Calculated properties

With RPBE ΔSCF on r²SCAN+rVV10 geometries, we obtain for a C atom (in C4H9S; bonded to 2 H, C and S) of reacted BuSH (split into C4H9S (on Mo) and H (on Mo)) on adsorbate-free Mo (110) facet (coverage 0.89 per nm²) (remark: not checked against measurements; other products may be lower) a core-level C 1s binding-energy shift (relative to C bonded to 2 H, C and S in gaseous BuSH, after adding the adsorbate-free surface's work function) of -1.96 eV. With ωB97M-V//r²SCAN+rVV10, we obtain for the reaction aniline → NHPh* + H* (by N-H scission, opening one of the surface's Si-O bonds) on SiO2(101) in the α-cristobalite phase functionalized with Si-H groups at 4.9 nm⁻² (1.63 nm² cell) (remark: not checked against measurements) a ΔE_rxn (separated reactants → adsorbed products) of 0.89 eV. Calculations on the cleavage of adsorbed C2H4 into 2 surface-bound CH2 fragments on the Si-terminated (210) facet of TiSi (unit cell with b < c < a) with optB88-vdW//rev-vdW-DF2 (remark: the same calculation in rev-vdW-DF2 missed its lab check) yield a forward activation barrier from the adsorbed reactant of 1.14 eV and an Ea,app (from the gas-phase reactant) of 0.42 eV. Calculations on a K_i center in diamond cubic elemental silicon in Fd-3m, no. 227 (charge +1, no free-carrier scattering, 1e20 defects/cm³) with r²SCAN + T-matrix and Boltzmann transport (remark: this method missed its lab check on dopants that give free carriers) yield a mean phonon relaxation rate due to defect scattering at 1 THz of 0.11 ns⁻¹, a mean phonon relaxation rate due to defect scattering at 1.5 THz of 0.64 ns⁻¹, a mean phonon relaxation rate due to defect scattering at 2 THz of 2.5 ns⁻¹, a mean phonon relaxation rate due to defect scattering at 3 THz of 29 ns⁻¹, a mean phonon relaxation rate due to defect scattering at 4 THz of 110 ns⁻¹ and a mean phonon relaxation rate due to defect scattering at 6 THz of 200 ns⁻¹. Calculations on polar orthorhombic (Pca21) HfO2 with La on 12.5% of the cation sites, Ce on 6.25% of the cation sites and compensating vacancies on 3.12% of the O sites (stress-free, one quasi-random Hf26La4Ce2O62 cell) with r²SCAN+rVV10 (remark: the polar phase is strongly distorted) yield an average Bader charge of La of 2.15 e, an average Bader charge of Hf of 2.72 e, an average Bader charge of Ce of 2.40 e and an average Bader charge of O of -1.36 e. Calculations on a free-standing (110) slab of polar orthorhombic (Pca21) HfO2 with 8 cation layers (polar axis c, at +1.5% biaxial strain, bare) with r²SCAN+rVV10 (remark: not checked against measurements; the k-mesh can miss a band edge) yield an electron affinity E_vac − EC (bulk EC, avg. of both faces) of 1.31 eV. With r2SCAN, we obtain for a molecule of O2 occupying an interstice in an amorphous oxide of Ga and Zn in the atomic ratio 1:5 (at a site beside a void where it rests at charge 0 as a triplet O2 molecule, with O bonded to Zn at 2.40 Å, and O bonded to no metal) (remark: a learned potential made the glass; not checked against measurements, and a related check on crystals missed; one site in one model) an effective correlation energy U of 0.31 eV. Calculations on the gas-phase reaction CH3NC(CH3)NCH2 → CH3NCCH2 + CH2NH with transition-state theory on CCSD(T)//PBE0-D3(BJ) with Lindemann falloff (remark: the same calculation in ωB97M-V missed its lab check on main-group rates) yield a base-10 logarithm of the reaction rate constant in s⁻¹ at 300 °C in N2 at 100 Pa of -14.9. Calculations on moly disilicide in I4/mmm, no. 139 (C11b structure, in shear on (001) along [100], other stresses relaxed) with r2SCAN yield a strain energy at 21% shear strain of 359.2 meV atom⁻¹, a strain energy at 23.2% shear strain of 425.9 meV atom⁻¹, a strain energy at 23.9% shear strain of 449.8 meV atom⁻¹, a strain energy at 24.5% shear strain of 468.2 meV atom⁻¹, a strain energy at 25.4% shear strain of 495.9 meV atom⁻¹ and a strain energy at 26.2% shear strain of 522.0 meV atom⁻¹. With r²SCAN+rVV10, we obtain for the band of the Mo-F stretch of F bonded to Mo (2 modes per cell) at the reacting site before the step O-MoF5* + H2O → O-MoF4(OH)* + HF (earlier: MoF6 binds at O-H and loses F as HF) on hydroxylated alpha-Al2O3 (0001) carrying 15.3 × 10¹⁴ bridging OH/cm² (1.4 nm² cell) (remark: not checked against measurements) a surface-normal component of the infrared intensity per cell of 94 km/mol. Calculations on the asymmetric 54.0° grain boundary (-2 -11 8)/(-4 -1 2) (Σ63) in fluorite CoSi2 with LAK + Landauer transport (remark: the same calculation in r2SCAN missed its lab check on pure metals' clean boundaries; may depend on the cell's size) yield an ASR (area-specific resistance) of 2.35 fΩ m², a mean reflection coefficient for electrons arriving from the (-2 -11 8) grain of 65.2 %, a mean reflection coefficient for electrons arriving from the (-4 -1 2) grain of 65.3 % and a Landauer conductance divided by cross-sectional area of 0.2774 ×10¹⁵ S/m². Calculations on a shorted capacitor of polar (Pca21) Hf0.5Zr0.5O2 (111) between Ru(0001) electrodes (6 cation planes thick, ordered alloy, hcp Ru strained to fit the film, abrupt single-domain model, polarization counted from cubic fluorite, with 1/2 O removed and 1/2 F added for each outermost cation at its top interface, polarized toward the top interface, at the interface that the polarization points toward) with r²SCAN+rVV10 (remark: not checked against measurements) yield a d(outermost film cations–first electrode plane) of 2.71 angstrom, an interface-plane rumpling on the electrode side of 0.12 angstrom, an electrode Bader charge (half nearest the interface) of -2.31 e/nm², an avg. Bader charge, outermost film F of -0.82 e, an avg. Bader charge, outermost film O of -1.25 e and a largest outward offset of the film's F from its terminal cation layer of 0.23 angstrom. Calculations on Si3Ge:Al (P-4m2, [Al] = 2.5×10²⁰ cm⁻³, 2.08% of Ge sites) (ordered alloy, periodic array of neutral dopants, at the undoped r2SCAN lattice, no spin-orbit coupling) with TASK on r²SCAN geometries (remark: the same calculation in HSE06 missed its lab check) yield a hole conductivity effective mass of 0.292 m0 and a bare plasma energy of 1.09 eV. Calculations on HfO2:Mg (Pca2₁, 3.12% cation-site substitution, 1.56% of O sites vacant for charge balance) ((001) film at -3% biaxial strain, one quasi-random Hf31MgO63 cell) with r²SCAN+rVV10 (remark: not checked against measurements) yield an orientationally averaged static dielectric constant, clamped cell of 19.1, an ε⊥ (static, normal to the film plane, fixed strain) of 21.2, a ⟨ε∞⟩ of 4.69, a static dielectric constant along the long a axis at fixed strain of 16.8, a static relative permittivity εr along the b axis at constant strain of 19.4 and a static relative permittivity εr along the polar c-axis at constant strain of 21.2. With r²SCAN+rVV10, we obtain for single Cu atom on suspended h-BN monolayer containing one Stone-Wales (5-7-7-5) defect (at the transition state for passing through) (remark: the atom heals the defect) an atom height above the monolayer mid-plane of -2.29 angstrom, a QB(Cu) of 0.25 e, a local magnetic moment on the Cu atom from Hirshfeld partitioning of 0.50 μ_B, a total magnetisation of 1 μ_B, a nearest-neighbour Cu–N distance of 1.86 angstrom and a distortion energy of the sheet of 1.42 eV. With LDA, we obtain for perovskite-type SrTiO3 in which cerium replaces 1 of the titanium atoms in 8 formula units (stress-free, space group R3, pseudocubic axes a ≤ b ≤ c, single domain at 0 K and fixed strain) (remark: the same calculation in r2SCAN+rVV10 missed its lab check; the cell is polar, so this may be a frozen ferroelectric's response; omits the quantum motion that keeps real SrTiO3 non-polar) a large-signal permittivity along c over ±1 MV/cm of 52.1, an induced polarization at 1 MV/cm in the stiffer direction along the c axis of 3.95 μC/cm2, a Wst at 1 MV/cm (along c, stiffer sense) of 1.90 J/cm³, a ΔPc at 1 MV/cm (E ∥ c, softer sense) of 5.10 μC/cm2 and a stored energy density at 1 MV/cm along c (softer field polarity) of 2.68 J/cm³. With RPBE ΔSCF on r²SCAN+rVV10 geometries, we obtain for an N atom (in C4H11NSi; bonded to 2 C and Si, and to Al of the surface) of reacted SiH3(NEt2) (split into C4H11NSi (on Al and Ru) and 2 × H (on Ru)) on pristine RuAl (110) facet (coverage 1.00 per nm²) (remark: its lab check passed, but had no case like this; other products may be lower) a binding energy of the N 1s photoemission line (zero at the Fermi level, calibrated using one measured line) of 398.41 eV. Calculations on gaseous Nb(SiH3)F4⁻ (doublet, anion of: tetrafluoro(silyl)niobium) with ωB97X-D3(BJ) yield an energy of zero-point vibrations of 0.863 eV. With r2SCAN, we obtain for a Fe_B center in zinc-blende boron monophosphide in F-43m, no. 216 (remark: this charge state isn't settled) a Bader charge on Fe for defect charge state q = -1 of 0.19 e. Calculations on an O atom (bonded to 3 In and 1 Ga at 1.88 to 2.64 Å) in low-density amorphous structure of InGaZnO4 at 4.75 grams per cubic centimetre (defect-free, quenched sample 6) with HSE06 on r²SCAN geometries (remark: such values missed their lab check; a learned potential made the glass) yield a ¹⁷O C_Q of 1.38 MHz. Calculations on gas-phase negative ion formation via e⁻ + TiFCl3 → TiCl3⁻ + F with B2GP-PLYP-D3(BJ)//ωB97X-D3(BJ) (remark: not checked against measurements) yield a thermochemical threshold at 0 K of 3.54 eV. With DD-PBE0, we obtain for self-trapped holes (a peroxide at charge +2) in amorphous In-Ga oxide (In:Ga = 1:2) (mean over sites at the top of the valence band, Fermi level at the conduction band minimum, against the perfect film) (remark: a learned potential made the glass; not checked against measurements, and a related check on crystals missed) an energy required to form the defect in charge state +2 of 4.44 eV. Calculations on a S_Si center in 4H-carborundum (in its lowest form at each charge) with r2SCAN (remark: not checked against measurements) yield a P_min (q = +2, EF at VBM), lowest principal value of the elastic dipole tensor Pij (P > 0 for expansion) of -10.1 eV, a middle principal elastic dipole moment at charge +2, Fermi level at VBM (sign convention: positive expands the crystal) of -1.0 eV and a P_max(q = +2, EF = E_VBM), largest eigenvalue of the elastic dipole tensor (positive = expansion) of -1.0 eV. Calculations on the reaction Sn (second layer) + Si (top layer) → Sn (top layer) + Si (second layer) (direct exchange between the top two layers; the two bonded atoms swap places directly, with no adatom or vacancy to help) on Si(001)-2x1:H (2.36 nm² cell) with RPBE//r²SCAN+rVV10 (remark: not checked against measurements) yield an activation energy of 2.69 eV, an Ea,rev of 2.70 eV and an Ea,overall (largest energy increase from any state to a later one) of 2.69 eV.